Computed values

When S2 Sb3 Sc1 Se4 in No. 6 is calculated with DFT (LDA), the reciprocal of the direction-averaged inverse hole effective mass is 0.181 mₑ.
We ran LDA+SOC on Cu2Al2S3Te in C2 and found that its reciprocal of the direction-averaged inverse hole effective mass is 0.412 mₑ.
When Ga1 In3 Lu1 N5 in No. 160 is calculated with r2SCAN+rVV10, the reciprocal of the direction-averaged inverse hole effective mass is 0.525 mₑ.
We ran DFT (PBEsol) on Al1 B1 Cu2 Se4 in No. 82 and found that its reciprocal of the direction-averaged inverse hole effective mass is 0.396 mₑ, its polycrystalline shear modulus in the Voigt-Reuss-Hill approximation is 38.02 GPa, its Young's modulus E in the Hill approximation is 99.34 GPa, its C11 is 117.7 GPa and its C12 is 66.69 GPa.
We ran DFT (PBEsol) on F6 Os1 Rb1 in No. 148 (remark: doubtful) and found that its reciprocal of the direction-averaged inverse hole effective mass is 8.001 mₑ.
When ordered ZnS0.2Te0.8 in No. 160 is calculated with DFT (r2SCAN), the reciprocal of the direction-averaged inverse hole effective mass is 0.256 mₑ.
We ran DFT (r2SCAN) on Be1 Cd4 S5 in No. 82 and found that its reciprocal of the direction-averaged inverse hole effective mass is 0.418 mₑ.
We ran rSCAN on At3 Cs1 Rb2 in No. 164 and found that its reciprocal of the direction-averaged inverse hole effective mass is 1.043 mₑ.
When Al1 As7 Ga5 In1 in No. 160 is calculated with TASK, the reciprocal of the direction-averaged inverse hole effective mass is 0.244 mₑ.
When Al6 As3 Ga1 P4 in No. 160 is calculated with rev-vdW-DF2, the reciprocal of the direction-averaged inverse hole effective mass is 0.337 mₑ.
We ran mTASK on Mg2CdBN3 in P63/mmc and found that its reciprocal of the direction-averaged inverse hole effective mass is 0.340 mₑ.
When Al1 As1 P1 Sc1 in No. 115 is calculated with DFT (r2SCAN), the reciprocal of the direction-averaged inverse hole effective mass is 0.899 mₑ.
When Be1 Mg3 Te4 in No. 8 is calculated with DFT (PBEsol), the reciprocal of the direction-averaged inverse hole effective mass is 0.393 mₑ, the polycrystalline shear modulus in the Voigt-Reuss-Hill approximation is 15.03 GPa, the Young's modulus E in the Hill approximation is 40.10 GPa, the maximum zone-centre vibrational frequency of the computational cell is 437.3 cm^-1, the polycrystalline Poisson's ratio ν (Hill average) is 0.335 and the polycrystalline longitudinal sound velocity is 3.853 km s⁻¹.
We ran DFT (r2SCAN) on Be1 S2 Se2 Zn3 in No. 6 and found that its reciprocal of the direction-averaged inverse hole effective mass is 0.416 mₑ.
We ran rVV10 on C2 Cu1 N3 in No. 63 (remark: doubtful) and found that its reciprocal of the direction-averaged inverse hole effective mass is 1.101 mₑ.
We ran HLE17 on Cl2 Se2 Ti1 in No. 2 and found that its reciprocal of the direction-averaged inverse hole effective mass is 2.354 mₑ.
When GaAlPSb in P3m1 is calculated with DFT (r2SCAN), the reciprocal of the direction-averaged inverse hole effective mass is 0.186 mₑ.
When Ba2 Hf1 O6 Pd1 in No. 225 is calculated with optB88-vdW (remark: doubtful), the reciprocal of the direction-averaged inverse hole effective mass is 2.701 mₑ.
We ran TM on LiInO2 in R-3m (remark: doubtful) and found that its reciprocal of the direction-averaged inverse hole effective mass is 1.107 mₑ.
We ran DFT (LDA) on Al1 In3 N6 Sc2 in No. 65 and found that its reciprocal of the direction-averaged inverse hole effective mass is 0.525 mₑ.
We ran MVS on K2NaNbO4 in I-4 (remark: doubtful) and found that its reciprocal of the direction-averaged inverse hole effective mass is 4.591 mₑ.
We ran WC on Cd1 O3 Sn1 in No. 11 (remark: doubtful) and found that its reciprocal of the direction-averaged inverse hole effective mass is 0.750 mₑ.
We ran DFT (r2SCAN) on Al1 Lu1 O7 Si2 in No. 5 (remark: doubtful) and found that its reciprocal of the direction-averaged inverse hole effective mass is 2.819 mₑ.
When Br6 K1 Pb1 Tl1 in No. 149 is calculated with r2SCAN+rVV10 (remark: doubtful), the reciprocal of the direction-averaged inverse hole effective mass is 2.600 mₑ.
When ordered ZnCl1.5Br0.5 in No. 25 is calculated with rVV10 (remark: doubtful), the reciprocal of the direction-averaged inverse hole effective mass is 1.403 mₑ.
When MgZnSe2 in I-42d is calculated with DFT (PBEsol), the reciprocal of the direction-averaged inverse hole effective mass is 0.350 mₑ, the polycrystalline shear modulus in the Voigt-Reuss-Hill approximation is 20.08 GPa, the Young's modulus E in the Hill approximation is 53.79 GPa, the energy per atom referenced to the P-4m2 structure is -5.07 meV atom⁻¹ and the polycrystalline Poisson's ratio ν (Hill average) is 0.339.
When Cu2 Hf1 Se4 Zn1 in No. 82 is calculated with DFT (r2SCAN) (remark: doubtful), the reciprocal of the direction-averaged inverse hole effective mass is 0.764 mₑ.
When Al2 Ba1 Se4 in No. 87 is calculated with DFT (PBEsol) (remark: doubtful), the reciprocal of the direction-averaged inverse hole effective mass is 0.822 mₑ.
We ran DFT (PBEsol) on Ag1 Be1 Cu1 S4 Si1 in No. 82 and found that its reciprocal of the direction-averaged inverse hole effective mass is 0.498 mₑ, its polycrystalline shear modulus in the Voigt-Reuss-Hill approximation is 33.10 GPa, its Young's modulus E in the Hill approximation is 88.17 GPa, its maximum zone-centre vibrational frequency of the computational cell is 563.1 cm^-1, its ΔE_mix vs. I-42m BeCu2SiS4 and I-42m BeAg2SiS4 is 18.52 meV atom⁻¹ and its polycrystalline Poisson's ratio ν (Hill average) is 0.332.
We ran DFT (PBEsol) on Ge1 Si5 in No. 156 and found that its reciprocal of the direction-averaged inverse hole effective mass is 0.194 mₑ, its polycrystalline shear modulus in the Voigt-Reuss-Hill approximation is 60.41 GPa, its Young's modulus E in the Hill approximation is 148.0 GPa, its C11 is 178.1 GPa and its C12 is 50.41 GPa.
When PoTe3Se8 in C2 is calculated with HSE06+D3(BJ), the reciprocal of the direction-averaged inverse hole effective mass is 0.227 mₑ, the maximum zone-centre vibrational frequency of the computational cell is 220.5 cm^-1 and the ΔE_mix vs. C2 TeSe2 and C2 PoSe2 is 3.591 meV atom⁻¹.
When Pd1 Se1 Sr2 in No. 166 is calculated with DFT (PBEsol), the reciprocal of the direction-averaged inverse hole effective mass is 0.218 mₑ, the polycrystalline shear modulus in the Voigt-Reuss-Hill approximation is 21.98 GPa, the Young's modulus E in the Hill approximation is 56.07 GPa, the C11 is 68.15 GPa and the C12 is 23.24 GPa.